Calculated properties

| Compound | Space group | System | Method | Result |
|---|---|---|---|---|
| Sc5PS4 (001) surface | #71 | 9.1 Å film | MACE-MPA-0 (machine-learned potential) | surface energy σ 1.0 J/m2 |
| La2SeS3 | #44 | - | evGW@r2SCAN | calculated energy band gap 3.4 eV |
| triclinic BiTaO4 | - | Ru substituting for Ta (site 1 of 2), 1 in 4 | DFT-PBEsol | cell spin magnetic moment 3 μ_B |
| LaPd2GaGe | P4/nmm | (100) surface, 6.5 Å film | DFT-r2SCAN | DOS within ~0.2 eV of EF 0.648 states/eV per atom |